crystal, symmetry, system, functional, calculated band gap [eV]
ordered Ga0.75Al0.25Sb, "Pmm2, #25", +1.5% uniaxial strain along [010], HSE06@PBE, 0.78